DFT results

Compound  Space group  System  Method  Result
SnC  P63mc  +1.6% uniaxial strain along [11-20], other dimensions held  TPSS  hole effective mass mh* harmonically averaged over directions 0.167 m_0
ScO2  C2/m, monoclinic  (001) biaxial strain, ε = -2.4%  r2SCAN+D3(BJ)  effective mass of electrons 1.46 m_0